We ran PET-OMat-S (machine-learned potential) on HfZrO4 in Pc (+0.5% biaxial strain in the (001) plane) and found that its average volume per atom is 11 A^3/atom.